First-principles data

| crystal | case | theory | remark | result |
|---|---|---|---|---|
| Mn substituting for Mo at the tetragonal MoSi2(110)/N-terminated TiN(111) coincidence interface | solute at the most compressed of the Mo sites, 0.71 nm² of interface per solute, matching 4:9 surface unit cells, rotated 0.1°, TiN at 0.9% and 0.6% strain | DFT-r2SCAN | not checked against measurements; an idealized interface, with no sites tried inside the TiN | E_seg relative to a substitutional site in bulk MoSi2 (negative if bound) -1.27 eV |
| tetragonal MoSi2(110) ∥ wurtzite AlN(000-1) (N-terminated) coincidence interface with As on an Si site | solute at the most compressed of the Si sites, 0.71 nm² of interface per solute, matching 4:9 surface unit cells, rotated 0.1°, AlN at -2.8% and -3.1% strain | DFT-r2SCAN | not checked against measurements; an idealized interface, with no sites tried inside the AlN | E_seg relative to a substitutional site in bulk MoSi2 (negative if bound) -0.19 eV |
| substitutional Ti on an Si site at the coincidence interface between tetragonal MoSi2(110) and Si-terminated cubic 3C-SiC(111) | interfacial solute density of one atom per 0.71 nm², 4:9 surface cells in coincidence at 0.1°, SiC side strained by -2% and -2.3% | RPBE | not checked against measurements; an idealized interface, with no sites tried inside the SiC | impurity segregation energy at the most favourable site with respect to a substitutional lattice site in bulk MoSi2 (negative = exothermic) -1.94 eV |
| Cu-for-Mo substitution at the coincidence interface of O-terminated α-quartz SiO2(0001) on tetragonal MoSi2(110) | solute replacing the most open Mo atom, one per 1.59 nm², 9:7 surface-cell coincidence, 19° rotation, strain on SiO2 4.4% and 4% | DFT-r2SCAN | not checked against measurements; an idealized interface, with no sites tried inside the SiO2; the partner has distorted | E_seg relative to a substitutional site in bulk MoSi2 (negative if bound) -2.19 eV |